With DFT-r2SCAN, we obtain for the Mg-doped Σ13 (320)[001] symmetric tilt GB in fcc Cu (1.45 solutes per nm² of boundary) (remark: this method missed its lab check) a most negative segregation energy among the sites, from the most stable site in bulk Cu (negative = attractive) of -0.72 eV.